First-principles data

With HSE06+D3(BJ)//r2SCAN+rVV10, we obtain for Cu 4-atom cluster on dimerized Si(100)-(2×1) carrying a single H on every dimer atom (most favorable adsorption geometry found, cluster unreacted with the surface) (remark: the same calculation in r2SCAN+rVV10 missed its lab check; an atom lies within the surface; includes the cost of raising sunken adatoms to the surface; rests on an intact structure that is metastable against reacting with the surface; the flat form isn't level) an energy per atom to break the cluster up completely into isolated adatoms on the surface of 0.57 eV.
Calculations on a 3-atom Ru nucleus on low-cristobalite SiO2(101) covered with 4.9 Si-CH3 moieties per nm² (most favorable adsorption geometry found, cluster unreacted with the surface) with rev-vdW-DF2 (remark: the same calculation in r2SCAN+rVV10 missed its lab check; rests on an intact structure that is metastable against reacting with the surface) yield an energy per atom to break the cluster up completely into isolated adatoms on the surface of 2.03 eV, an energy per atom above the bulk-metal reference of 4.22 eV and an E_b/n relative to isolated gas-phase atoms (positive = bound) of 2.94 eV.
With r2SCAN+rVV10, we obtain for Rh_2 cluster on 1L-MoSe2 (most favorable adsorption geometry found, cluster unreacted with the surface) (remark: this method missed its lab check; rests on an intact structure that is metastable against reacting with the surface) an energy per atom to break the cluster up completely into isolated adatoms on the surface of 0.26 eV, an energy required to detach a single atom from the cluster onto the bare surface as an isolated adatom of 0.53 eV, an energy per atom above the bulk-metal reference of 2.84 eV and an E_b/n relative to isolated gas-phase atoms (positive = bound) of 2.95 eV.
Calculations on a 2-atom Cu cluster on β-Si3N4(0001) with 6.0 Si-H and 6.0 NH per nm² (lowest form found, unreacted with the surface) with HSE06+D3(BJ)//r2SCAN+rVV10 (remark: the same calculation in r2SCAN+rVV10 missed its lab check) yield an energy per atom to break the cluster up completely into isolated adatoms on the surface of 1.08 eV, an energy required to detach a single atom from the cluster onto the bare surface as an isolated adatom of 2.16 eV and an E_b/n relative to isolated gas-phase atoms (positive = bound) of 1.68 eV.
With r2SCAN+rVV10, we obtain for Pd_2 on NH-terminated TiN(111), NH filling every site of the next N layer (most favorable adsorption geometry found, cluster unreacted with the surface) (remark: this method missed its lab check; an idealized termination; the flat form isn't level) an energy per atom to break the cluster up completely into isolated adatoms on the surface of 0.27 eV, an energy required to detach a single atom from the cluster onto the bare surface as an isolated adatom of 0.53 eV and an E_b/n relative to isolated gas-phase atoms (positive = bound) of 1.77 eV.
Calculations on Ir_5 cluster on 1L-WS2 (most favorable adsorption geometry found, cluster unreacted with the surface) with rev-vdW-DF2 (remark: the same calculation in r2SCAN+rVV10 missed its lab check) yield an energy per atom to break the cluster up completely into isolated adatoms on the surface of 1.76 eV, an energy required to detach a single atom from the cluster onto the bare surface as an isolated adatom of 2.87 eV, an energy per atom above the bulk-metal reference of 2.87 eV and an E_b/n relative to isolated gas-phase atoms (positive = bound) of 4.84 eV.
With DFT (PBEsol), we obtain for a 6-atom W cluster on bare WC(0001), ending in W (most favorable adsorption geometry found, cluster unreacted with the surface) (remark: the same calculation in r2SCAN+rVV10 missed its lab check; a larger cell may hold a lower, longer shape) an energy per atom to break the cluster up completely into isolated adatoms on the surface of 0.80 eV, an energy required to detach a single atom from the cluster onto the bare surface as an isolated adatom of 1.16 eV, an energy per atom above the bulk-metal reference of 1.41 eV, an E_b/n relative to isolated gas-phase atoms (positive = bound) of 7.74 eV, an E_4 + E_2 − E_N (adsorbed clusters, N the total number of atoms) of 1.34 eV and an E_3 + E_3 − E_N (adsorbed clusters, N the total number of atoms) of 2.17 eV.
With r2SCAN+rVV10, we obtain for Pt_4 cluster on 1L-MoS2 (most favorable adsorption geometry found, cluster unreacted with the surface) (remark: this method missed its lab check) an energy per atom to break the cluster up completely into isolated adatoms on the surface of 0.92 eV, an energy required to detach a single atom from the cluster onto the bare surface as an isolated adatom of 2.02 eV, an energy per atom above the bulk-metal reference of 2.09 eV, an E_b/n relative to isolated gas-phase atoms (positive = bound) of 4.02 eV and an E_2 + E_2 − E_N (adsorbed clusters, N the total number of atoms) of 3.03 eV.
Calculations on Sn_3 on bare β-Mo2N-type tetragonal W2N(001) (most favorable adsorption geometry found, cluster unreacted with the surface) with DFT (PBEsol) (remark: the same calculation in r2SCAN+rVV10 missed its lab check; the surface is metastable, as it has a lower form) yield an energy per atom to break the cluster up completely into isolated adatoms on the surface of -0.33 eV and an energy required to detach a single atom from the cluster onto the bare surface as an isolated adatom of 0.05 eV.
Calculations on Co_3 on unpassivated Ge(100) p(2×2) (buckled-dimer reconstruction) (most stable isomer identified, with any surface reaction) with DFT (PBEsol) (remark: the same calculation in r2SCAN+rVV10 missed its lab check; an atom lies within the surface; may include a change of the surface itself; it reacts with the surface, and a lower structure may well be missing) yield an energy per atom to break the cluster up completely into isolated adatoms on the surface of 0.61 eV.
With r2SCAN+rVV10, we obtain for a 4-atom Ag cluster on bare cubic TaN(100), distorted (lowest form found, unreacted with the surface) (remark: this method missed its lab check; the slab's magnetism may be an artefact; a soft, vacancy-free slab, unlike the real crystal) an energy per atom to break the cluster up completely into isolated adatoms on the surface of 0.40 eV, an energy required to detach a single atom from the cluster onto the bare surface as an isolated adatom of 0.76 eV, an energy per atom above the bulk-metal reference of 0.76 eV, an E_b/n relative to isolated gas-phase atoms (positive = bound) of 2.41 eV and an E_2 + E_2 − E_N (adsorbed clusters, N the total number of atoms) of 0.88 eV.
Calculations on a 5-atom In cluster on hydroxylated α-Al2O3(0001), with 15.3 bridging OH per nm² (lowest form found, unreacted with the surface) with r2SCAN+rVV10 (remark: this method missed its lab check) yield an energy per atom to break the cluster up completely into isolated adatoms on the surface of 0.76 eV, an energy required to detach a single atom from the cluster onto the bare surface as an isolated adatom of 0.92 eV, an E_b/n relative to isolated gas-phase atoms (positive = bound) of 1.75 eV and an E_3 + E_2 − E_N (adsorbed clusters, N the total number of atoms) of 1.67 eV.